Simulation summary

| Formula | Space group | Case | Method | Remark | Result |
|---|---|---|---|---|---|
| ZrTiNbN3 | P3m1 | (11-20) surface, 9.3 Å film | r2SCAN meta-GGA | doubtful: it includes the strain energy of another functional's geometry | γ_surf 2.52 J m-2 |
| Y6Sc6In3Si2N13 | Cm | close pair | DFT (PBEsol) | - | lattice parameter along the a axis 5.954 Å; b-axis lattice constant 10.15 Å; c 14.08 Å; closest separation of the Si atom pair 2.243 Å |
| β-MoGe2 | I4/mmm | (101) surface, 9.3 Å film | DFT (PBE) | - | near-Fermi-level density of states (DOS, window half-width ≈ 0.2 eV) 0.571 states/eV per atom |
| Rh₂O₃(0001) slab | R3̄c, #167 | film 9.2 angstroms in thickness | optB88-vdW | - | conduction band minimum below the vacuum level 4.75 eV |
| InSc₂N₃ | Immm, #71 | point defect Al(Sc), 1/10 substitution | DFT-LDA | doubtful: it includes the strain energy of another functional's geometry | substitution energy 2.24 eV |
| SrBaS₃ | I4₁md, #109 | - | r2SCAN meta-GGA | doubtful | me* 0.66 m_0 |
| TiHfC(010) slab | Cmmm, #65 | film 15.3 angstroms in thickness | PET-OMat-S (machine-learned potential) | - | γ_surf 2.08 J m-2 |
| Sn₂CuAu(112̄0) slab | P3̄m1, #164 | film 8.5 angstroms in thickness | DFT (PBE) | - | work function φ 4.56 eV |